Simulation summary

wurtzite Al0.67Sc0.33N with La on 16.7% of the cation sites, stress-free, one quasi-random Al24Sc16La8N48 cell, single domain by r²SCAN (remark: the same calculation in r2SCAN+rVV10 missed its lab check) => d33 20.6 pm/V, d31 -9.2 pm/V, d15 -6.8 pm/V, d33,f piezo coefficient of a clamped thin film (c-axis direction) 10.11 pm/V
the reaction CH2CC(O)CHCCC* + O* → CHCC(O)CHCCC* + OH* on Ir(211) by r²SCAN+rVV10//rev-vdW-DF2 (remark: not checked against measurements) => ΔE_rxn (species adsorbed separately) 0.04 eV
the first intermediate in the aqueous cleavage of the Si-N bond of Si(NH2)2F-NH2 (a cluster model of silicon nitride) by water (helped by H3PO4), 3 further explicit waters, etchant at 1 mol/L, associative path; at this point: adduct by ωB97M-V/SMD//B3LYP-D4 => Wiberg bond order between the central Si and the leaving N 0.45, central Si atomic charge (IAO) 1.82 e, charge of the departing N atom in the intrinsic atomic orbital basis -0.78 e, Wiberg bond order of the new Si–O bond 0.53
ionizing electron–Mn(CO)₂ collision in the gas phase that yields the Mn(CO) cation, a neutral CO fragment and 2 free electrons by B2GP-PLYP-D3(BJ)//ωB97X-D3(BJ) (remark: not checked against measurements; spin-contaminated) => thermochemical threshold at 0 K 7.35 eV
CH₃OH* -> CH₃O* + H* on IrSi(011) with Si termination, in the b < a < c setting by r²SCAN+rVV10//rev-vdW-DF2 (remark: not checked against measurements) => ΔE_rxn (species adsorbed separately) -0.89 eV
OH-covered amorphous SiO₂ (4.1 nm⁻²), etch step (*O)3Si(OH) + HCl(g) → (*O)3SiCl + H2O(g) (HCl replacing OH), four-coordinate silicon site, initial bond distances to oxygen 1.59, 1.61, 1.64 and 1.65 Å, 1.45 nm² cell by transition-state theory on ωB97M-V//r²SCAN+rVV10 (remark: r2SCAN+rVV10 missed its lab check on barriers; a lower path may exist; one patch of a glass that a learned potential made; one site of one small amorphous model; the surface is metastable, as it has a lower form) => log10 of the rate per vacant site in s⁻¹ for barrier crossing from the gas phase, 1 Torr and 25 °C -14.4, log10 of the rate per vacant site in s⁻¹ for barrier crossing from the gas phase, 1 Torr and 250 °C -7.1, log10 of the rate per vacant site in s⁻¹ for barrier crossing from the gas phase, 1 Torr and 600 °C -3.2, log10 of the first-order rate constant in s⁻¹ for reaction of the adsorbed reactant at 25 °C -10.6, log10 of the first-order rate constant in s⁻¹ for reaction of the adsorbed reactant at 250 °C -0.7, log10 of the first-order rate constant in s⁻¹ for reaction of the adsorbed reactant at 600 °C 4.6
amorphous HfO₂ film on amorphous In₂O₃, O atom (bonded to 3 In at 2.08 to 2.17 Å; 6.4 Å into the amorphous In2O3 from the interface) in a stack by PBEsol ΔSCF on HSE06 geometries (remark: atoms' shifts narrowly missed their lab check; one small model of the interface) => EB − ⟨EB⟩ for O 1s (average taken inside the amorphous In₂O₃) -0.02 eV, O 1s XPS shift (initial-state part, referenced to the average peak position inside the amorphous In₂O₃ film) -0.01 eV, core-hole screening contribution to the O 1s shift with respect to the average line in the interior of the amorphous In₂O₃ -0.01 eV
bare MgO(100), Si atom (bonded to 4 F, and to O of the surface) of intact adsorbed SiF4, coverage 0.71 per nm² by HSE06 ΔSCF on r²SCAN+rVV10 geometries (remark: its lab check passed, but had no case like this) => Si 2p3/2 core-level binding energy (CLBE, from the surface's pre-adsorption vacuum level, aligned to one measured peak) 108.88 eV